Calculations on the reaction O-H* + O-MoOCl3* → (O)2MoOCl2* + HCl (later ligand exchange; following O-H* + MoOCl4 → O-MoOCl3* + HCl; the grafted Mo is bonded to one O and one OH of the surface) on amorphous SiO$_2$ with a surface OH concentration of 4.1 per nm² (lateral cell area of 1.45 nm²) with HSE06-D3(BJ)//r²SCAN+rVV10 (remark: r2SCAN+rVV10 missed its lab check on barriers; one patch of a glass that a learned potential made) yield a barrier height of 1.10 eV and a reverse activation energy from the adsorbed products of 0.79 eV.